First-principles data

r2SCAN with HSE06 band edges gives a Cd-site vacancy (V_{Cd}) in černýite (CCdTS) (optimal growth conditions for forming the defect) (remark: further charges may be stable) an energy of defect formation with the Fermi level at the gap centre of 1.52 eV. r2SCAN with HSE06 band edges predicts that an O-site vacancy (V_{O}) in ordered Zr0.75Ti0.25O2 in I-42m (Wyckoff position 8i (0.21, 0.21, 0.16), at the chemical potential limit that most favours the defect) (remark: further charges may be stable) has an energy of defect formation with the Fermi level at the gap centre of -0.84 eV. r2SCAN with HSE06 band edges predicts that substitutional Cl on the O site (Cl_{O}) in Ca2PdO4 (calcium palladium oxide) in Pbam (4g, (x, y, z) = (0.21, 0.05, 0), μ_i fixed by the compound's decomposition phases) has an energy of defect formation with the Fermi level at the gap centre of 1.86 eV. r2SCAN with HSE06 band edges gives Cl on O's site in M'-YTaO4 in P2/c (site 4g at 0.25 0.08 0.6, in the growth that favours it most) an energy of defect formation with the Fermi level at the gap centre of 0.99 eV. r2SCAN+rVV10 with HSE06 band edges predicts that S on the Ga site (S_{Ga}) in InGaS3 (indium gallium sulfide) in Cmc21 (optimal growth conditions for forming the defect) has an energy of defect formation with the Fermi level at the gap centre of 1.65 eV. r2SCAN+rVV10 with HSE06 band edges gives substitutional F on the S site (F_{S}) in AgCd2InS4 (silver cadmium indium sulfide) in I-42m (optimal growth conditions for forming the defect) an energy of defect formation with the Fermi level at the gap centre of 1.16 eV. r2SCAN with HSE06 band edges gives substitutional N on the O site (N_{O}) in InVO4 (indium orthovanadate) in Cmcm (Wyckoff position 8g (0.24, 0.98, 0.25), chemical potential limit giving the lowest defect formation energy) an energy of defect formation with the Fermi level at the gap centre of 3.42 eV. r2SCAN with HSE06 band edges gives N on O's site in MgS2O7 in P-1 (site 2i at 0.22 0.52 0.86, in the growth that favours it most) an energy of defect formation with the Fermi level at the gap centre of 2.10 eV. r2SCAN with HSE06 band edges gives substitutional I on the Se site (I_{Se}) in FeSbSe in P21/c (optimal growth conditions for forming the defect) an energy of defect formation with the Fermi level at the gap centre of 1.89 eV. r2SCAN with HSE06 band edges predicts that a Mg-site vacancy (V_{Mg}) in MgZn2O3 (magnesium zinc oxide) in Imm2 (optimal growth conditions for forming the defect) (remark: further charges may be stable) has an energy of defect formation with the Fermi level at the gap centre of 3.73 eV. r2SCAN with HSE06 band edges predicts that substitutional F on the O site (F_{O}) in corundum-type indium sesquioxide (optimal growth conditions for forming the defect) (remark: Its formation energy is below zero at every Fermi level, so either the crystal takes up this defect in bulk, or a competing phase that would limit it isn't listed) has an energy of defect formation with the Fermi level at the gap centre of -1.50 eV. r2SCAN with HSE06 band edges gives substitutional N on the O site (N_{O}) in AsAuOS in P21 (2a site, fractional coordinates 0.3, 0.63, 0.62, growth limit where the defect forms most readily) (remark: further charges may be stable) an energy of defect formation with the Fermi level at the gap centre of 2.32 eV. r2SCAN with HSE06 band edges gives an interstitial H atom (H_{i}) in beta-magnesium molybdate in C2/m (optimal growth conditions for forming the defect) an energy of defect formation with the Fermi level at the gap centre of 0.41 eV. r2SCAN with HSE06 band edges predicts that Ag vacancy in AgCuAl2Se4 in I-42m (in the growth that favours it most) has an energy of defect formation with the Fermi level at the gap centre of -0.36 eV. r2SCAN+rVV10 with HSE06 band edges predicts that substitutional O on the N site (O_{N}) in SrCa2BiN (strontium calcium bismuth nitride) in P4/mmm (optimal growth conditions for forming the defect) has an energy of defect formation with the Fermi level at the gap centre of -0.25 eV. r2SCAN with HSE06 band edges gives a Ti-site vacancy (V_{Ti}) in ordered BaHf0.5Ti0.5O3 in P4mm (optimal growth conditions for forming the defect) (remark: further charges may be stable) an energy of defect formation with the Fermi level at the gap centre of 2.66 eV.